Simulation summary

## BeCu2Br4 (space group I-42m), Se incorporated on the Br sublattice (SeBr), 1 out of 20
r2SCAN meta-GGA results
energy of substitution: 1.2 eV

## Hf2ZrTiN4 (space group P3m1), C substituting for N (next to 6 Hf), 1 in 16
MACE-MPA-0 (machine-learned potential) results
energy of substitution: 1.5 eV

## InGa2AlAs4 (space group Pmm2), Si substituting for Ga (site 1 of 2), 1 in 8
DFT (PBEsol) results
remark: doubtful
energy of substitution: 1.2 eV

## Ga8PAs7 (space group Cm), Si substituting for Ga (site 2 of 8), 1 in 16
rev-vdW-DF2 results
remark: doubtful: it includes the strain energy of another functional's geometry
energy of substitution: 1.2 eV

## Mg2Zn5S7 (space group R3m), Cd incorporated on the Zn sublattice (CdZn) (site 5 of 5), 1 out of 15
HSE06 hybrid DFT results
remark: doubtful: it includes the strain energy of another functional's geometry
energy of substitution: 0.5 eV

## Mo3S4 (space group R-3), In substituting for Mo, 1 in 12
r2SCAN meta-GGA results
energy of substitution: 2.2 eV

## Au4AgIn3Bi2 (space group P3m1), Sn incorporated on the Bi sublattice (SnBi) (11-fold site), 1 out of 6
SG4 results
energy of substitution: -0.3 eV

## Mg2LaPd2 (space group I4/mmm), Gd incorporated on the La sublattice (GdLa), 1 out of 5
MACE-MPA-0 (machine-learned potential) results
energy of substitution: 0.2 eV